Within r²SCAN+SOC, CB electrons in GaZn2AgSe4 (I-42m) is found to have a (S²σ/τ)_max at T = 300 K of 1.3 ×10¹⁰ W/(m K² s), a (S²σ/τ)_max at T = 600 K of 3.6 ×10¹⁰ W/(m K² s) and a (S²σ/τ)_max at T = 900 K of 6.5 ×10¹⁰ W/(m K² s).
Br-sodalite Al3Na4Si3O12Br was studied in r²SCAN, where its hull distance equals 0.0 meV per atom, its cohesive energy equals 5.70 eV atom⁻¹ and its theoretical density equals 2.47 g/cc.
Y6Al2SiS14 (P3) was studied in r²SCAN, where its strongest IR peak position equals 203 cm^-1, its integrated IR intensity (strongest peak) equals 2031 km/mol, its IR intensity summed over all modes equals 12834 km/mol and its max. polar LO freq. equals 551 cm^-1.
Within r²SCAN, SnZn2SiN4 (I-4) (at a temperature of 600 K) is found to have a 50% thermal conductivity accumulation frequency of 76 cm^-1 and a 90% thermal conductivity accumulation frequency of 119 cm^-1.
Within r²SCAN+rVV10, InAgGeTe4 (I-4) is found to have an ω_max of 234 cm^-1, a highest LO phonon frequency at Γ of 234 cm^-1, a first moment of the normalized phonon density of states of 112 cm^-1, a Debye temperature θD from the average phonon frequency of 215 K, a width of the largest phonon bandgap of 40 cm^-1 and a zero-point vibrational energy of 20.8 meV per atom.
PtK2S2 (Immm) (at a temperature of 300 K) was studied in r²SCAN, where its percentage ratio of third-order to harmonic forces under classical thermal sampling equals 20, its 100 × τ_4ph⁻¹/τ_total⁻¹ for heat-carrying modes equals 12 and its percent of lattice heat conduction due to interband phonon tunneling equals 3.
CB electrons in MgLi2Br4 (Cmmm) was studied in HSE06+SOC, where its (S²σ/τ)_max at T = 300 K equals 2.3 ×10¹⁰ W/(m K² s), its (S²σ/τ)_max at T = 600 K equals 6.4 ×10¹⁰ W/(m K² s) and its (S²σ/τ)_max at T = 900 K equals 12 ×10¹⁰ W/(m K² s).
SrZrB2O6 (R-3) was studied in r²SCAN, where its minimum boron–oxygen bond distance d_min equals 1.37 Å, its minimum zirconium–oxygen bond distance d_min equals 2.09 Å and its minimum strontium–oxygen bond distance d_min equals 2.57 Å.
ZnLa2O4 (Pnma) was studied in r²SCAN, where its hull distance equals 37 meV per atom, its cohesive energy equals 6.02 eV atom⁻¹ and its theoretical density equals 5.61 g/cc.
Within r²SCAN+SOC, holes in K2CuVSe4 (Fddd) (remark: The undoped crystal's own electrons and holes change the coefficient by 10 μV/K or more up to 10¹⁸ per cm³ at 900 K, and the second set's often at heavier doping and lower temperature too. Those values hang on the gap, and on giving electrons and holes the same relaxation time. r2SCAN usually makes a gap too narrow. HSE06 gives these bands a gap of 1.89 eV) is found to have a 300 K Seebeck coefficient when doped to 1e+18 carriers per cubic centimeter of 638 uV/K, a 300 K Seebeck coefficient when doped to 1e+19 carriers per cubic centimeter of 440 uV/K, a 300 K Seebeck coefficient when doped to 1e+20 carriers per cubic centimeter of 243 uV/K and a 300 K Seebeck coefficient when doped to 1e+21 carriers per cubic centimeter of 81 uV/K.
Within r²SCAN+rVV10, GdKS2 (R-3m) is found to have a one-dimensional rms displacement of K atoms at 0 K of 0.059 Å, a one-dimensional rms displacement of Gd atoms at 0 K of 0.035 Å and a one-dimensional rms displacement of S atoms at 0 K of 0.052 Å.
Within HSE06+SOC, holes in Ca4SnSe5 (C2/m) is found to have a 600 K Seebeck coefficient when doped to 1e+18 carriers per cubic centimeter of 683 uV/K, a 600 K Seebeck coefficient when doped to 1e+19 carriers per cubic centimeter of 484 uV/K, a 600 K Seebeck coefficient when doped to 1e+20 carriers per cubic centimeter of 288 uV/K and a 600 K Seebeck coefficient when doped to 1e+21 carriers per cubic centimeter of 108 uV/K.